Computed values

r²SCAN run on NiSi (Pnma), As_Si-H_i pair, MnP type structure, 96-site supercell, 3.77 Å apart, sharing 1 host neighbour, H beside 3 Ni and 2 Si finished: change in relaxation volume upon pair formation = 0.1 Å3, greatest distance moved by a host atom = 0.15 Å, Bader charge on As = -0.12 e, minimum As-Ni distance = 2.29 Å, distance of the arsenic atom from its nominal lattice position = 0.03 Å, Bader charge on H = -0.29 e
r²SCAN run on Mo (Im-3m), complex formed by two interstitial nitrogen atoms, 108-site supercell, 3.07 Å apart, sharing 2 host neighbours, each N beside 6 Mo finished: change in relaxation volume upon pair formation = -0.4 Å3, greatest distance moved by a host atom = 0.37 Å, Bader charge on N = -1.51 e, minimum N-Mo distance = 1.95 Å
r²SCAN run on Ir (Fm-3m), complex of substitutional Ru_Ir with off-centre O_Ir, 108-site supercell, 4.56 Å apart, on lattice sites 3.85 Å apart, sharing no host neighbours, O beside 3 Ir finished: change in relaxation volume upon pair formation = 0.0 Å3, greatest distance moved by a host atom = 0.10 Å, Bader charge on Ru = 0.36 e, minimum Ru-Ir distance = 2.68 Å, distance of the ruthenium atom from its nominal lattice position = 0.02 Å, Bader charge on O = -0.79 e
r²SCAN run on Co (Fm-3m), Mn-F pair (Mn on Co's site and F off-centre on a vacant Co site), 108-site supercell, 2.05 Å apart, on lattice sites 2.48 Å apart, sharing 2 host neighbours, F beside 2 Co finished: change in relaxation volume upon pair formation = -0.3 Å3, greatest distance moved by a host atom = 0.13 Å, Bader charge on Mn = 0.64 e, minimum Mn-Co distance = 2.52 Å, distance of the manganese atom from its nominal lattice position = 0.03 Å, Bader charge on F = -0.77 e
r²SCAN run on Cu (Fm-3m), Al_Cu–Co_Cu defect pair, 108-site supercell, 2.55 Å apart, on lattice sites 2.53 Å apart, sharing 4 host neighbours finished: change in relaxation volume upon pair formation = -0.1 Å3, greatest distance moved by a host atom = 0.02 Å, Bader charge on Al = 1.76 e, minimum Al-Cu distance = 2.54 Å, distance of the aluminum atom from its nominal lattice position = 0.01 Å, Bader charge on Co = 0.01 e
r²SCAN run on Rh (Fm-3m), Cu_Rh-O_i pair, 108-site supercell, 1.84 Å apart, sharing no host neighbours, O beside 3 Rh finished: change in relaxation volume upon pair formation = -1.1 Å3, greatest distance moved by a host atom = 0.23 Å, Bader charge on Cu = 0.40 e, minimum Cu-Rh distance = 2.50 Å, distance of the copper atom from its nominal lattice position = 0.31 Å, Bader charge on O = -0.88 e